- (101) surface of α-cristobalite SiO2 with 4.9 chlorine atoms per square nanometer, etch step (*O)2SiCl2 + HF(g) → (*O)SiCl2F + *OH (HF breaking the Si-O back bond; once the site has reacted with 1 HCl), 1.63 nm² cell: HSE06-D3(BJ)//r²SCAN+rVV10 with a CCSD(T) cluster correction (remark: r2SCAN+rVV10 missed its lab check on barriers) E_act (adsorbed reactants → TS) 1.51 eV, ETS (relative to separated reactants) 1.35 eV, reverse activation energy 1.02 eV, effective activation energy Ea,eff (greatest rise from any state to any later state) 1.51 eV